WC predicts that trigonal PbSi$_5$C$_3$Ge$_3$ (#156) has a density of electronic states g(E) within roughly 0.4 eV on either side of the Fermi level of 0.151 states/eV per atom.
LDA predicts that hexagonal AgIn (#187) ((11$\bar{2}$0) plane strained biaxially by +2%) has a density of electronic states g(E) within roughly 0.2 eV on either side of the Fermi level of 0.264 states/eV per atom, a mean Fermi velocity ⟨v$_F$⟩ of 11.97 10⁵ m/s and an average in-plane stress (σ$_{xx}$ + σ$_{yy}$)/2 (tensile > 0) of 0.580 GPa.